Simulation summary

When monoclinic VWNb$_{2}$C$_{4}$ (space group No. 8) is calculated with HISS+SOC, the atomic volume is 10 A^3/atom. We ran PET-OMat-S (machine-learned potential) on Ni4Au (space group C2/m) (on the lattice of Pt4Au) (remark: without LO-TO splitting) and found that its maximum zone-center phonon frequency (no LO-TO splitting) is 178 cm^-1. We ran DFT (r2SCAN) on Ba2MgTe2Cl2 (space group I4/mmm) and found that its orientationally averaged effective hole mass (harmonic average) is 0.493 m₀. We ran DFT (r2SCAN) on tetragonal CuAgTi (space group No. 107) and found that its magnetization M is 0.2 Bohr magnetons per atom. When rhombohedral Zn$_{2}$Be$_{2}$MgTe$_{5}$ (space group No. 160) is calculated with PET-OMAD-S (machine-learned potential), the second-order elastic constant C$_{44}$ is 18.31 GPa, the Poisson's ratio ν$_{H}$ in the Hill approximation is 0.294, the v$_{L}$ (polycrystal) is 3.951 km/s, the v$_{t}$ (polycrystal) is 2.134 km/s and the Debye temperature (elastic) is 237.6 K. We ran DFT (PBEsol) on monoclinic K$_{2}$CsH$_{6}$N$_{3}$ (space group No. 8) and found that its atomic volume is 15 A^3/atom. We ran DFT (r2SCAN) on tetragonal Ag$_{2}$KSbSe$_{4}$ (space group No. 121) (remark: without LO-TO splitting) and found that its maximum zone-center phonon frequency (no LO-TO splitting) is 248 cm^-1. We ran DFT (r2SCAN) on zircon-type gadolinium arsenate (strained +1.12% in shear between [110] and [001]) and found that its magnetization M is 1.2 Bohr magnetons per atom. When hexagonal SrCsCO$_{3}$F (space group No. 187) is calculated with GAM (remark: doubtful), the orientationally averaged effective hole mass (harmonic average) is 2.131 m₀. When Cu2InAuSn2 (space group P-4m2) is calculated with DFT (r2SCAN), the N(E) within ~0.2 eV of E$_{F}$ is 0.342 states/eV per atom. We ran BLYP on Sr2H3Br (space group P-3m1) (on the lattice of Ba2H3Br) and found that its lowest q = 0 optical phonon frequency ν$_{opt}$ (minus sign if imaginary) is -103.0 cm^-1. When tetragonal Ti$_{5}$Rh$_{4}$Co (space group No. 123) is calculated with r2SCAN+rVV10, the calculated E$_{gap}$ is 0.0 eV. We ran rSCAN on Al6P5As (space group P-4m2) (remark: doubtful: it includes the strain energy of another functional's geometry) and found that its E$_{f}$ is -0.7 eV per atom. We ran DFT (PBEsol) on Fe2PtPd (space group P4/mmm) (+1.6% biaxial strain in the (001) plane) and found that its atomic volume is 13 A^3/atom. When tetragonal ZnHf$_{5}$ (space group No. 123) is calculated with DFT (r2SCAN), the atomic volume is 21 A^3/atom. When orthorhombic Rh$_{2}$IrTa$_{3}$Zr$_{6}$ (space group No. 65) is calculated with DFT-LDA (remark: doubtful: it includes the strain energy of another functional's geometry), the E$_{f}$ is -0.4 eV per atom.